| formula | symmetry | system | method | remark | result | measured |
|---|---|---|---|---|---|---|
| tetragonal NaTbO<sub>2</sub> | I4<sub>1</sub>/amd | biaxially strained by +1% in the (001) plane, cell otherwise fixed | PBEsol+U | - | maximum local spin moment 5.889 μB | - |
| SnTi3S8 | C2/m | - | HSE06+D3(BJ) | - | calculated E<sub>gap</sub> 0.35 eV | - |
| monoclinic InGa<sub>2</sub>AlSb<sub>2</sub>As<sub>2</sub> | Cm | -1% strain applied along the [001] axis | mBEEF | - | volume 27.2 Å³/atom | - |
| trigonal La<sub>2</sub>YO<sub>3</sub> | P-3m1 | biaxially strained by +2.4% in the (0001) plane, cell otherwise fixed | GAM | - | density of electronic states g(E) within roughly 0.2 eV on either side of the Fermi level 0.608 states/eV per atom; E<sub>strained</sub> − E<sub>unstrained</sub> 11.23 meV atom⁻¹; mean biaxial stress (tension positive) 5.367 GPa | - |
| tetragonal Ca<sub>4</sub>CdAs | P4/mmm | - | PET-OMat-S (machine-learned potential) | - | G<sub>H</sub> 11.21 GPa; Young's modulus (Voigt–Reuss–Hill average) 29.66 GPa; single-crystal elastic constant C11 38.45 GPa; single-crystal elastic constant C12 30.34 GPa; single-crystal elastic constant C13 15.41 GPa; single-crystal elastic constant C33 51.62 GPa | - |
| rhombohedral Cs<sub>2</sub>K<sub>2</sub>ZnP<sub>2</sub> | R-3m | - | r2SCAN meta-GGA | - | volume 38.7 Å³/atom | - |
| monoclinic HfTi<sub>4</sub>S<sub>10</sub> | C2/m | +1.6% isotropic strain within the (001) plane | PBEsol0 | - | calculated minimum direct energy gap 1.590 eV | - |
| Cd5MgS4Te2 | P3m1 | - | DFT (PBEsol) | without LO-TO splitting | ω<sub>max</sub>(Γ) 346 cm⁻¹ | - |
| ZrRhAl5 | P4/mmm | - | PET-OMAD-S (machine-learned potential) | - | G<sub>H</sub> 66.60 GPa; Young's modulus (Voigt–Reuss–Hill average) 166.1 GPa; single-crystal elastic constant C11 204.7 GPa; single-crystal elastic constant C12 49.40 GPa; single-crystal elastic constant C13 67.93 GPa; single-crystal elastic constant C33 207.3 GPa | - |
| Cs3ReO4 | I-42m | - | r²SCAN+D3(BJ) | - | hole effective mass (harmonic mean over directions) 2.913 m0 | - |
| tetragonal SrSn<sub>2</sub> | I4<sub>1</sub>/amd | - | r2SCAN meta-GGA | - | product of resistivity and electron mean free path along the c direction 20.27 10⁻¹⁶ Ω m² | - |
| SbInS3 | R3c | - | MACE-MPA-0 (machine-learned potential) | without LO-TO splitting | ω<sub>max</sub>(Γ) 292 cm⁻¹ | - |
| monoclinic Sn<sub>2</sub>PtS<sub>3</sub>Se<sub>3</sub> | Cm | P = 1 GPa | HSE06 hybrid DFT | - | calculated minimum direct energy gap 1.851 eV | - |
| cubic BN | - | +0.8% isotropic strain within the (110) plane | r2SCAN meta-GGA | - | E<sub>strained</sub> − E<sub>unstrained</sub> 2.200 meV atom⁻¹; mean biaxial stress (tension positive) 8.077 GPa | - |
| cubic TiAlCo<sub>4</sub> | F-43m | - | rev-vdW-DF2 | - | magnetic moment per atom 0.34 Bohr magnetons per atom | - |
| hexagonal Mn<sub>2</sub>CSb | P6<sub>3</sub>/mmc | - | DFT (PBEsol) | - | density of electronic states g(E) within roughly 0.2 eV on either side of the Fermi level 0.803 states/eV per atom; spin polarization near the Fermi level -28.62 %; single-crystal elastic constant C11 200.9 GPa; single-crystal elastic constant C12 100.2 GPa; single-crystal elastic constant C13 24.49 GPa; single-crystal elastic constant C33 75.88 GPa | - |
| orthorhombic Ti<sub>2</sub>Nb<sub>2</sub>CN<sub>3</sub> | Imm2 | - | PET-OMat-S (machine-learned potential) | - | bulk modulus 268 GPa | - |
| trigonal BaCaZn<sub>2</sub>Cd<sub>2</sub> | P-3m1 | - | r²SCAN+SOC | - | density of electronic states g(E) within roughly 0.2 eV on either side of the Fermi level 0.791 states/eV per atom | - |
| Y3TiN4 | Cmmm | - | WC | - | calculated E<sub>gap</sub> 0.00 eV | - |
| cubic CaAgSb | F-43m | - | DFT (PBEsol) | without LO-TO splitting | ω<sub>max</sub>(Γ) 185 cm⁻¹ | - |
| monoclinic SrCa<sub>2</sub>In<sub>2</sub>As<sub>4</sub> | C2/m | - | DFT (PBEsol) | - | volume 28.3 Å³/atom | - |
| TiSTe | C2/m | - | r²SCAN+rVV10 | - | formation enthalpy -1.20 eV atom⁻¹ | - |
| trigonal NbWC | P3m1 | - | DFT (PBEsol) | - | bulk modulus 282 GPa | - |
| rhombohedral HgGa<sub>4</sub>Sb<sub>4</sub>Te | R3m | - | HSE06 hybrid DFT | - | calculated minimum direct energy gap 0.489 eV; hole effective mass (harmonic mean over directions) 0.072 m0 | - |
| tetragonal ZrCuAl<sub>5</sub> | P4/mmm | - | DFT (PBEsol) | - | volume 16.5 Å³/atom | - |
| cubic Sr<sub>6</sub>ZrO<sub>8</sub> | Fm-3m | +4.5% [111] uniaxial strain, lateral dimensions fixed | CAM-B3LYP | - | calculated E<sub>gap</sub> 8.00 eV | - |
| hexagonal LiBeAs | P6<sub>3</sub>/mmc | - | r2SCAN meta-GGA | - | mass per unit volume 3.868 g cm⁻³; average nearest-neighbor distance 2.472 Å; cell parameter a 4.089 Å; lattice parameter c 5.388 Å; mean distance between the beryllium site and the 12 closest atoms 2.714 Å | LiBeAs (ZrSiS type, P4/nmm): density 3.41 g/cm³ (single crystal) |
| tetragonal Hf<sub>3</sub>Te<sub>2</sub> | I4/mmm | - | DFT-LDA | - | density of electronic states g(E) within roughly 0.2 eV on either side of the Fermi level 0.542 states/eV per atom | - |
| monoclinic Pt<sub>5</sub>In | C2/m | - | HSE06 hybrid DFT | - | calculated E<sub>gap</sub> 0.00 eV | - |
| tetragonal Ga<sub>4</sub>BP<sub>5</sub> | I-4 | - | DFT (PBEsol) | - | single-crystal elastic constant C13 66.30 GPa; single-crystal elastic constant C33 161.1 GPa; single-crystal elastic constant C44 80.44 GPa; Voigt-Reuss-Hill Poisson ratio ν<sub>VRH</sub> 0.228; estimated Vickers hardness (empirical correlation) 9.724 GPa; polycrystalline P-wave velocity 6.683 km/s | - |
| trigonal YScAu<sub>2</sub>Ge<sub>2</sub> | P3m1 | - | PET-OMat-S (machine-learned potential) | - | formation enthalpy -0.79 eV atom⁻¹ | - |
| rhombohedral Pt<sub>3</sub>Pd<sub>5</sub> | R-3m | - | optB88-vdW | - | density of electronic states g(E) within roughly 0.2 eV on either side of the Fermi level 2.104 states/eV per atom | - |